Calculated properties

Mo2WTaP4 [Cm] (biaxially strained by +2% in the (100) plane) was studied in PBE, where its density of states within about 0.2 eV of the Fermi energy equals 0.541 states/eV per atom, its ΔE vs. the undeformed cell equals 16.03 meV per atom and its ⟨σ_∥⟩ (tension positive) equals 8.368 GPa.
Within r2SCAN, MnFe2Co [P2/m] is found to have a density of states within about 0.2 eV of the Fermi energy of 0.559 states/eV per atom, a Fermi-surface average of v_F of 3.650 10⁵ m/s, a spin polarization ratio near the Fermi energy of -38.27 % and a largest local magnetic moment (spin contribution) of 3.220 Bohr magnetons.
ordered Sr0.5Ca0.5HfO3 [P4/mmm] was studied in CHGNet 0.3.0 (machine-learned potential), where its V/N equals 14.0 Å^3/atom.
Within PBEsol, As2Sb2S3Te3 [Cm] is found to have a mean distance d_avg of the 6 nearest atoms from the As site of 2.831 Å.
Mo2WNbSe8 [P-6m2] (+0.75% strain applied along the [1-100] axis) was studied in r2SCAN+rVV10, where its unit-cell parameter a equals 3.365 Å, its c-axis length equals 26.05 Å, its crystal density equals 7.189 g cm⁻³, its nearest-neighbor distance averaged over all atoms equals 2.549 Å, its distance from molybdenum to the closest atom in its first coordination shell equals 2.538 Å and its maximum distance from Mo to its first-shell neighbors equals 2.546 Å.
Within PBEsol, ordered Si0.5Ge2.5N4 [Pm] (+0.75% strain applied along the [001] axis) is found to have a theoretical band gap of 2.43 eV.
Within PBE, HfW2Si6 [C2/m] (same cell size and shape as W2MoSi6) is found to have a density of states within about 0.2 eV of the Fermi energy of 0.209 states/eV per atom.
Within PBE, Ni5CuFe2 [Pmmm] (biaxially strained by +1% in the (001) plane) is found to have a net spin moment of 1.12 Bohr magnetons per atom.
AuNi2Ge [Fm-3m] (P = 3 GPa) was studied in rev-vdW-DF2, where its density of states within about 0.2 eV of the Fermi energy equals 0.604 states/eV per atom and its Fermi-surface average of v_F equals 5.675 10⁵ m/s.
calcium trisulfide [Pmm2] (P = 1 GPa) was studied in PBEsol, where its theoretical band gap equals 0.00 eV.
Within WC, MoGeSi [P4/mmm] (biaxially strained by +1.5% in the (001) plane) is found to have a theoretical band gap of 0.00 eV.
InTlHg4Sr2 [R-3m] (-3.6% strain along the [0001] axis, no transverse cell relaxation) was studied in PBEsol, where its nearest-neighbor distance averaged over all atoms equals 3.105 Å, its distance from mercury to the closest atom in its first coordination shell equals 3.055 Å and its maximum distance from Hg to its first-shell neighbors equals 3.685 Å.